r²SCAN+rVV10 predicts that BaGdAgS3 [Cmcm] has a m_h* (∥ a) of 0.56 m₀, a m*_h,∥c of 1.3 m₀ and a hole effective mass along the b axis of 1.4 m₀.

r²SCAN+rVV10 predicts that Ba₂YUS₆ [P2₁/c] has a conduction-band effective mass of 4.40 m₀.